[r2SCAN+rVV10] RbMgCd3Sb3 in Pmm2: closest Cd–Sb contact distance = 2.84 Å, closest Mg–Sb contact distance = 2.85 Å, closest Rb–Sb contact distance = 3.92 Å
[r²SCAN] SmCo9Si2 in I41/amd: distance between nearest cobalt atoms = 2.33 Å, closest Co–Si contact distance = 2.35 Å, closest Sm–Co contact distance = 3.05 Å
[r²SCAN] Mo3Ni2Pt4 in C2/m, no. 12: closest Ni–Pt contact distance = 2.63 Å, closest Mo–Pt contact distance = 2.64 Å, distance between nearest platinum atoms = 2.69 Å
[r²SCAN] Na2CaPbF8 in Pmmm, no. 47: closest Pb–F contact distance = 2.12 Å, closest Na–F contact distance = 2.27 Å, closest Ca–F contact distance = 2.31 Å
[r²SCAN] KAu(IO3)4 in P1: closest I–O contact distance = 1.79 Å, closest Au–O contact distance = 1.98 Å, closest K–O contact distance = 2.75 Å
[r²SCAN] Ti5IrPt4 in P4/mmm, no. 123: closest Ti–Ir contact distance = 2.69 Å, closest Ti–Pt contact distance = 2.78 Å
[r²SCAN] Lu2HgS4 in Fd-3m, no. 227: closest Hg–S contact distance = 2.57 Å, closest Lu–S contact distance = 2.68 Å
[r²SCAN] beta-potassium tetrafluoroargentate(II): closest Ag–F contact distance = 2.09 Å, closest K–F contact distance = 2.61 Å
[r²SCAN] NaTeO2Br in P21/m: closest Te–O contact distance = 1.82 Å, closest Na–O contact distance = 2.40 Å, closest Na–Br contact distance = 2.96 Å
[r2SCAN+rVV10] BaAgBi2 in P4/nmm, no. 129: closest Ag–Bi contact distance = 2.89 Å, distance between nearest bismuth atoms = 3.36 Å, closest Ba–Bi contact distance = 3.56 Å
[r²SCAN] LaNiIn in Pnma, no. 62: closest Ni–In contact distance = 2.70 Å, closest La–Ni contact distance = 2.75 Å
[r2SCAN+rVV10] LiSn(NH2)3 in P21/c: closest N–H contact distance = 1.02 Å, closest Li–N contact distance = 2.02 Å, closest Sn–N contact distance = 2.15 Å
[r²SCAN] SrAg2GeSe2S2 in C2: closest Ge–S contact distance = 2.22 Å, closest Ge–Se contact distance = 2.36 Å, closest Ag–S contact distance = 2.53 Å, closest Ag–Se contact distance = 2.57 Å, closest Sr–S contact distance = 3.16 Å
[r²SCAN] Co8Ge in I4/mmm, no. 139: distance between nearest cobalt atoms = 2.42 Å, closest Co–Ge contact distance = 2.55 Å
[r²SCAN] Ca4InGa2 in R-3m, no. 166: closest Ca–Ga contact distance = 3.15 Å, closest Ca–In contact distance = 3.23 Å
[r²SCAN] YRh2Sn in P4/mmm, no. 123: closest Rh–Sn contact distance = 2.88 Å, closest Y–Rh contact distance = 2.88 Å
[r²SCAN] LaMgAuIn in F-43m, no. 216: closest La–Au contact distance = 3.17 Å, closest La–In contact distance = 3.17 Å, closest Mg–Au contact distance = 3.17 Å
[r²SCAN] Sr3Ga4Al2 in P-6m2, no. 187: distance between nearest aluminum atoms = 2.52 Å, closest Ga–Al contact distance = 2.52 Å, distance between nearest gallium atoms = 2.52 Å, closest Sr–Ga contact distance = 3.46 Å
[r²SCAN] Li2Sr4Al2Ta2ON8 in P21/c: closest Al–N contact distance = 1.84 Å, closest Li–O contact distance = 1.84 Å, closest Ta–N contact distance = 1.92 Å, closest Sr–O contact distance = 2.52 Å, closest Sr–N contact distance = 2.58 Å
[r2SCAN+U] Ca2NiPoO6 in P21/c: closest Po–O contact distance = 2.05 Å, closest Ni–O contact distance = 2.07 Å, closest Ca–O contact distance = 2.33 Å
[r2SCAN+rVV10] Na2CaPuCl8 in P2/m: closest Pu–Cl contact distance = 2.59 Å, closest Ca–Cl contact distance = 2.61 Å, closest Na–Cl contact distance = 2.66 Å
[r²SCAN] ThAs2 (thorium diarsenide) in Pnma, no. 62: distance between nearest arsenic atoms = 2.61 Å, closest Th–As contact distance = 3.02 Å
[r²SCAN] PtGaTaO6 in P42nm, no. 102: closest Ga–O contact distance = 1.96 Å, closest Ta–O contact distance = 1.97 Å, closest Pt–O contact distance = 2.00 Å
[r²SCAN] Sc3Ir2PdAl3 in P-62m, no. 189: closest Pd–Al contact distance = 2.57 Å, closest Ir–Al contact distance = 2.60 Å, closest Sc–Ir contact distance = 2.81 Å
[r²SCAN] GeNb4Se8 in P63/mmc, no. 194: closest Nb–Se contact distance = 2.57 Å, closest Ge–Se contact distance = 2.77 Å
[r²SCAN] Zr2Ti3Co4 in P21/c, no. 14: closest Ti–Co contact distance = 2.23 Å, closest Zr–Co contact distance = 2.52 Å
[r²SCAN] CaCuZnGe2 in I-4m2, no. 119: distance between nearest germanium atoms = 2.47 Å, closest Cu–Ge contact distance = 2.50 Å, closest Zn–Ge contact distance = 2.50 Å, closest Ca–Ge contact distance = 3.17 Å
[r²SCAN] Hf3SnC in Cmcm, no. 63: closest Hf–C contact distance = 2.27 Å, closest Hf–Sn contact distance = 2.97 Å
[r²SCAN] MgPt4ZnGa2 in R-3m, no. 166: closest Pt–Zn contact distance = 2.56 Å, closest Pt–Ga contact distance = 2.62 Å, closest Mg–Pt contact distance = 2.72 Å
[r²SCAN] LaCoZnGa2 in P4/mmm, no. 123: closest Co–Ga contact distance = 2.28 Å, closest Co–Zn contact distance = 2.31 Å, closest La–Zn contact distance = 3.22 Å
[r²SCAN] Sc3TiAl4 in P4/mmm, no. 123: closest Ti–Al contact distance = 2.76 Å, closest Sc–Al contact distance = 2.91 Å
[r²SCAN] Au2NbGa in P4/mmm, no. 123: closest Au–Ga contact distance = 2.82 Å, closest Au–Nb contact distance = 2.89 Å